| crystal | symmetry | functional | energy relative to the wurtzite structure [meV/atom] |
|---|---|---|---|
| ZnS | P63/mmc | r²SCAN | 337.5 |
| rocksalt CdO | - | RPA@r²SCAN | -60.09 |